DFT results

## an interstitial H2 molecule in amorphous In-Ga-Zn oxide (In:Ga:Zn = 2:3:1), mean over sites beside voids, Fermi level at the conduction band minimum, against H2 gas
HSE06 (relaxed in HSE06) results
remark: a learned potential made the glass; not checked against measurements
defect formation energy ΔE$_f$ (charge state 0, H$_2$ not dissociated): 0.27 eV

## hexagonal La$_2$Al$_2$I (P6$_3$/mmc, no. 194), r²SCAN geometry
r2SCAN with spin–orbit coupling results
remark: without dispersion, so weakly bound layers or chains may lie too far apart
a-axis ρ₀λ figure of merit in the constant-mean-free-path approximation: 21.7 ×10⁻¹⁶ Ω m²
c-axis ρ₀λ figure of merit in the constant-mean-free-path approximation: 179 ×10⁻¹⁶ Ω m²
ρλ product (constant mean free path, from the direction-averaged conductivity): 30.7 ×10⁻¹⁶ Ω m²

## thiophene adsorbed on amorphous SiO2 with 4.1 Si-CH3 per nm², non-dissociative adsorption, θ = 0.69 nm⁻²
ωB97M-V//r2SCAN+rVV10 results
remark: not checked against measurements; one small patch, and a learned potential made the glass
E$_{ad}$ (negative values indicate attraction to the surface): -0.66 eV

## reaction tmm* → CH2C(CH)CH2* + H* on N-terminated ε-TaN(10-11), tmm: trimethylenemethane
r2SCAN+rVV10//rev-vdW-DF2 results
remark: the same calculation in rev-vdW-DF2 missed its lab check
activation energy from the adsorbed reactant: 0.96 eV